Calculated properties

low-density non-crystalline InGaZnO4 (mass density 5.53 g/cm³), O atom (bonded to 3 In and 1 Ga; 3.03 Å from the defect) at interstitial H (charge -1; as a hydroxyl; nearest metals Zn at 2.3 Å, In at 2.5 Å, In at 2.6 Å, In at 3.0 Å and Ga at 3.5 Å) / LAK on r2SCAN geometries (remark: such values missed their lab check; a learned potential made the glass; metals trap two of the electrons, and in HSE06 such forms are almost never as stable as charge +1; includes a lasting rearrangement of the glass) / NQCC C_Q for ¹⁷O: -2.83 MHz